DFT results

OH-terminated amorphous SiO2 (4.1 OH nm⁻²), loss peak (mostly the bend of OH bonded to Si) in the infrared difference spectrum (after less before, reacting groups only, field normal to the surface, 20 cm-1 line width) of the step O-H* + O-SiMe2(NMe2)* → (O)2SiMe2* + HNMe2 (earlier: SiMe2(NMe2)2 binds at O-H and loses NMe2 as HNMe2), slab model with a cell area of 1.5 nm² by r2SCAN+rVV10 (remark: such values missed their lab check in r2SCAN+rVV10; one small patch, and a learned potential made the glass; the product may have lower forms) -> harmonic frequency ω 1108 cm^-1
Si(100)-(2×1):H,NH2 (one of each per dimer, NH2 at the same end of every dimer in a row), band of the antisymmetric N-H stretch of NH2 bonded to Si (4 modes per cell) at the reacting site before the step N-H* + MoO2Cl2 → N-MoO2Cl* + HCl, slab model with a cell area of 1.2 nm² by rev-vdW-DF2 -> ω_harm (intensity-weighted mean) 3455 cm^-1